In-Ga-O in the amorphous phase (In:Ga at. ratio 1:5), Ga atom (bonded to 4 O; 3.72 Å from the defect) at interstitial H (charge +1; as a hydroxyl; nearest metals Ga at 2.4 Å, Ga at 2.6 Å, Ga at 2.7 Å, In at 2.8 Å and In at 2.9 Å); r2SCAN meta-GGA (remark: not checked against measurements; a learned potential made the glass; without the cell's charged background, about 0.2 eV higher per unit of positive charge; with the core hole its sign may differ); Ga 1s BE shift (initial state only) vs. mean Ga BE of the defect-free film: 0.16 eV; defect-induced initial-state shift in the Ga 1s binding energy of the same atom: -0.09 eV
carbon [Fd-3m], As–C complex (As_C–C_i), charge +2, spin 1/2, about Cs symmetry, nucleus: C with 3 C at 1.31 to 1.43 Å, part of the defect and with the most spin; r2SCAN on HSE06 geometries (remark: in a test radical the isotropic part was over 25% off the all-electron value); carbon-13 contact hyperfine coupling: 161 MHz; anisotropic ¹³C HFC A_aniso (A∥ = A_iso + 2A_aniso): 71.1 MHz
Ir(111)-(2×2) with 0.25 ML of O in fcc sites, N atom (in C3H9AlN; bonded to 3 C and Al) of reacted AlH3(NMe3) (split into C3H11AlN (on Ir and O) and H (on Ir)), coverage 0.98 × 10¹⁴ cm⁻²; r2SCAN ΔSCF on r2SCAN+rVV10 geometries (remark: not checked against measurements; other products may be lower); initial-state part of the N 1s shift (relative to N bonded to 3 C and Al in gaseous AlH3(NMe3), after adding the adsorbate-free surface's work function): 2.34 eV
gaseous Pt(CO)3(SMe2), name: tricarbonyl(dimethyl sulfide)platinum; binary-encounter-Bethe (BEB) theory on G0W0 levels//ωB97X-D3(BJ) (remark: not checked against measurements); electron-impact total ionization cross section (TICS) at 8 eV: 0.0121 Å²; electron-impact total ionization cross section (TICS) at 10 eV: 0.843 Å²; electron-impact total ionization cross section (TICS) at 12 eV: 2.19 Å²; electron-impact total ionization cross section (TICS) at 15 eV: 4.40 Å²; electron-impact total ionization cross section (TICS) at 20 eV: 9.68 Å²; electron-impact total ionization cross section (TICS) at 30 eV: 17.8 Å²
AlSb:O (F-43m, [O] = 1.1×10²¹ cm⁻³, 6.25% of the Sb sublattice), neutral dopant array, unrelaxed cell (undoped r2SCAN+rVV10 lattice), site symmetry 3m, SOC off; r2SCAN meta-GGA (remark: not checked against measurements); spin magnetic moment per dopant atom: 0.99 Bohr magnetons; O magnetic moment: 0.04 Bohr magnetons; moment carried by the atoms neighbouring oxygen: 0.16 Bohr magnetons
diffusion of the interstitial H along the coincidence interface of NiAl(110) with O-terminated α-quartz SiO2(0001), matched at 15:8 surface cells, rotated by 30°, SiO2 strained by 2.9% and 0.8%; r2SCAN meta-GGA (remark: this method missed its lab check; an idealized interface; some host atoms leave their sites in the lowest form); activation energy for migration along [1-10]: 1.31 eV; minimum migration barrier over directions, relative to the bulk value: 0.25 eV; migration barrier in the easiest direction minus the bulk's, plus the segregation energy: -1.28 eV
α-cristobalite SiO2(101) with 4.9 Q³ silanols/nm², O atom (in a molecule with no bond to the surface; bonded to B and C; accepting an H bond from O; one of 3 alike) of intact adsorbed B(OMe)3, coverage 0.61 × 10¹⁴ cm⁻²; PBEsol ΔSCF on r2SCAN+rVV10 geometries (remark: not checked against measurements); core-level O 1s binding-energy shift (relative to O bonded to B and C in gaseous B(OMe)3): 0.69 eV
MgO [Fm-3m], N on O's site next to Na on Mg's site, charge -1, spin 1/2, about C4v symmetry; HSE06 hybrid DFT; spin population summed over all Mg atoms: 0.04 electrons; spin population summed over all N atoms: 0.82 electrons; spin population summed over all Na atoms: 0.04 electrons; spin population summed over all O atoms: 0.10 electrons
amorphous oxide with a metal composition of In:Ga:Zn = 1:3:2, nearest metal to an H on metal at an O vacancy holding one H (charge -1; with two electrons trapped on metals); r2SCAN meta-GGA (remark: such values missed their lab check; a learned potential made the glass; some sites may ionize in a larger cell; some sites aren't minima in HSE06; some sites include a lasting rearrangement of the glass; most sites are probably less stable than at charge +1); site-averaged magnitude of the ⁶⁷Zn NMR quadrupolar coupling C_Q (9 such Zn sites): 25.8 MHz; ⁶⁷Zn NMR quadrupolar coupling magnitude abs(C_Q), lowest of 9 Zn sites: 11.2 MHz; max abs(C_Q) of ⁶⁷Zn over 9 sites where the atom is Zn: 39.5 MHz; spread (1 s.d.) in the absolute value of the nuclear quadrupole coupling constant C_Q of ⁶⁷Zn among 9 sites where the atom is zinc: 7.9 MHz
alpha-Al2O3 [R-3c], Cl on O's site next to Ga on Al's site, charge +2, spin 1/2, about C1 symmetry; PBEsol on HSE06 geometries; spin population summed over all Al atoms: -0.01 electrons; spin population summed over all Cl atoms: 0.01 electrons; spin population summed over all Ga atoms: 0.00 electrons; spin population summed over all O atoms: 1.00 electrons
Pbca Hf0.5Zr0.5O2 doped with 6.25% Si on the cation sublattice plus 1.56% uncompensated vacancies on the O sublattice, zero external stress, random alloy modelled by one Hf15Zr15Si2O63 SQS; r2SCAN+rVV10; volume per cation site: 32.79 Å^3
gas-phase dissociation Te(NEt2)(OH) → Te(NEt2) + OH; r2SCAN-D4//ωB97X-D3(BJ) (remark: not checked against measurements); 0 K bond dissociation energy: 2.59 eV